DFT results

| compound | space group | system | functional | remark | result | experimental value |
|---|---|---|---|---|---|---|
| NiPdSi | P-62m | - | OFR2 | - | volume 12.5 Å³/atom | - |
| Co1 I1 S1 | C2/m, no. 12 | two-dimensional (2D) nanosheet, 1L | DFT-HSE06 | - | ionization potential 5.64 eV | - |
| EuFe2Si2 | I4/mmm | - | DFT-r2SCAN | doubtful: it relaxed to a cell whose proportions differ from the given one's by over 8% | density of states within about 0.4 eV of the Fermi level 1.521 states/eV per atom; spin polarisation near the Fermi level 62.81 %; shear modulus (Hill average) 61.22 GPa; Young's modulus (Hill average) 152.5 GPa; largest spin moment on one atom 6.643 μB; Poisson's ratio (Hill average) 0.245 | - |
| YScCu2O4 | P-3m1 | - | DFT-HSE06 | - | computed widest gap near the Fermi level 3.735 eV; computed gap between filled and empty levels 3.735 eV | - |
| Mo2 Se2 Te4 W1 | P-6m2, no. 187 | P on the Te site (P_Te) (site 2 of 2), 1 out of 16 | DFT-r2SCAN | doubtful: it includes the strain energy of another functional's geometry | substitution energy 0.48 eV | - |
| At1 O6 Rh1 Sr1 | P312, no. 149 | - | DFT-r2SCAN | doubtful | hole mass (harmonic mean over directions) 1.720 m_e | - |
| Al2 Co3 Mg1 | P4/mmm, no. 123 | - | DFT-PBEsol | - | lowest optical phonon at the zone centre (negative if imaginary) 155.3 cm⁻¹ | - |
| Al4PAs3 | I-42m | neutral Al-on-As antisite (site 2 of 2), 64-atom cell | DD-r2SCANH | - | net spin moment of the cell 2 μB; largest spin moment on one atom 0.216 μB | - |
| Ce5Fe2B6 | R-3m | neutral Ce vacancy (17-fold site), 52-atom cell, from the pure elements | r2SCAN+rVV10 | doubtful: this method may have relaxed the cell to another structure than the given one | formation energy 1.88 eV | - |
| Zn2Si2P3As | C2 | S substituting for As, 1 in 4 | DFT-PBEsol | - | substitution energy 0.19 eV | - |
| (010)-oriented α-ruthenium tetraphosphide surface | - | 4.7-Å-thick slab | GW (G₀W₀@r2SCAN) | - | computed band gap 0.93 eV | bulk RuP4 (r, CdP4 type, P21/c): band gap = 0.38 eV (powder, 300 to 500 K, thermal gap, twice the resistivity activation energy, resistivity vs temperature) |
| As1 P3 V12 | Fm-3, no. 202 | - | DFT-r2SCAN | - | density of states within about 0.4 eV of the Fermi level 0.706 states/eV per atom; energy of mixing from V3P and V3As in the Pm-3n structure 2.595 meV/atom | - |
| C3 Hf2 Ta2 | P-1, no. 2 | - | DFT-r2SCAN | - | density of states within about 0.4 eV of the Fermi level 0.265 states/eV per atom | - |
| (110)-oriented C3 N2 Zr6 surface | C2/m, no. 12 | 4.7-Å-thick slab | DFT-PBEsol | - | work function 2.97 eV | - |
| Pb2CdSnTe4 | P4mm | neutral Sn-on-Pb antisite (site 2 of 2), 32-atom cell | DFT-r2SCAN | - | mean outward shift of the defect site's first shell of neighbours -0.044 Å; largest shift of a host atom 0.093 Å | - |
| Pt2 Si3 | P6_3/mmc, no. 194 | Bi on the Si site (Bi_Si) (6-fold site), 16.7% Bi-doped | DFT (LDA) | - | density of states within about 0.4 eV of the Fermi level 0.376 states/eV per atom | - |
| Pd4 Pt4 Si1 | Cm, no. 8 | - | PET-MAD-S 1.6 (machine-learned potential) | - | shear modulus (Hill average) 22.57 GPa; Young's modulus (Hill average) 63.86 GPa; highest zone-centre vibration of the computed cell 219.8 cm⁻¹; Poisson's ratio (Hill average) 0.415; longitudinal speed of sound in a polycrystal 3.174 km/s; transverse speed of sound in a polycrystal 1.212 km/s | - |
| Ba2Au2Al6Si3 | I4mm | neutral Al vacancy (4-fold site), 26-atom cell | vdW-DF2 | - | density of states within about 0.4 eV of the Fermi level 0.284 states/eV per atom | - |
| (100)-oriented Sc5 Se4 Si1 surface | I4/m, no. 87 | 4.3-Å-thick slab | optB88-vdW | doubtful: it includes the strain energy of another functional's geometry | surface energy 1.07 J/m2 | - |
| Cu6 Pd1 Pt5 | P2/m, no. 10 | Co on the Pt site (Co_Pt) (next to 8 Cu and 4 Pt), 1 out of 10 | DFT-PBEsol | - | lattice constant a 4.463 Å; lattice constant b 5.432 Å; lattice constant c 6.487 Å; mean distance from the doped site to its 12 nearest neighbours 2.610 Å; change in volume per atom -1.139 % | - |
| A15 Cr3Pt | - | Sn on the Pt site (Sn_Pt), 25% Sn-doped | DFT-r2SCAN | - | density of states within about 0.4 eV of the Fermi level 1.092 states/eV per atom | - |
| Au2Cl3F | C2 | - | HSE06+D3(BJ) | doubtful: the cell and its end members may not have kept one structure | energy of mixing from AuF2 and AuCl2 in the Cmce structure -34.91 meV/atom | - |
| (100)-oriented Ag3 Au1 La3 surface | Imm2, no. 44 | 9.3-Å-thick slab | r2SCAN+SOC | - | work function 3.11 eV | - |
| Ba2 Bi1 Sb3 | C2/m, no. 12 | - | MACE-MPA-0 (machine-learned potential) | doubtful | elastic Debye temperature 95.97 K | - |
| Cl1 F2 Ge1 K1 | P2_1/m, no. 11 | neutral F vacancy defect (Vac_F), 40 atoms per supercell | DFT-r2SCAN | - | computed widest gap near the Fermi level 2.196 eV; computed gap between filled and empty levels 1.227 eV | - |
| Al1 Ca1 F6 In1 | P312, no. 149 | Na on the Ca site (Na_Ca), 1 out of 6 | DFT-r2SCAN | - | computed widest gap near the Fermi level 4.104 eV; computed gap between filled and empty levels 0.000 eV | - |
| Pt4 S1 Se7 | P3m1, no. 156 | neutral H in an interstitial position (H_i), pure-element reservoirs, 36-atom supercell | r2SCAN+D3(BJ)-ATM | - | formation energy 0.75 eV | - |
| antifluorite K2O | Fm-3m | - | DFT-HSE06 | - | computed band gap 3.09 eV | - |
| BaTiO3 | C2/c | (001) surface, 11.9 Å film | HISS+SOC | - | computed smallest direct gap 6.039 eV | bulk BaTiO3 (tetragonal, P4mm): smallest direct gap = 3.05 eV (single crystal, 298 K, from k^2 extrapolation, optical absorption edge) |
| Pt (platinum) | - | (311) facet, 3.5-Å-thick slab | DFT-HSE06 | - | work function 5.38 eV | Pt (fcc, Fm-3m): work function = 5.5 eV (polycrystal) |
| V2 W1 | C2/m, no. 12 | - | DFT-PBEsol | - | lattice constant a 4.365 Å; lattice constant b 3.041 Å; lattice constant c 6.651 Å; density 11.37 g/cm³; mean distance to the nearest neighbour 2.544 Å; mean distance from W to its 14 nearest neighbours 2.823 Å | - |
| Ru1 V1 | - | (110)-oriented film, approx. thickness 13 Å, Pt instead of the outermost Ru | DFT-HSE06 | - | density of states within about 0.2 eV of the Fermi level 0.626 states/eV per atom | - |